Computed values

compound  symmetry  case  theory  calculated Eg [eV]  experimental value
ScAlN₂  P4/mmm  P = 6 GPa  vdW-DF3-opt1  0.6  -
TeO2  Fdd2  -  HSEsol  4.4  TeO2 (amorphous): optical gap = 3.44 eV
ZrV2Ru3  P4/mmm  -  HSE06  0.0  -
LaCu₂SnGe  I4mm  -  HISS  0.0  -
rock salt gallium nitride  Fm-3m  -  HSE06  1.9  GaN (hexagonal): band gap = 3.4 eV (298 K, direct, approximate)
W2CuAl  Pmmm  -  LDA  0.0  -
In₄AlAs₅  R3m  -  r²SCANh  0.9  -
Ba₃O₂Se  P-3m1  lattice fixed to that of Ba₃O₂S  B1WC  2.4  -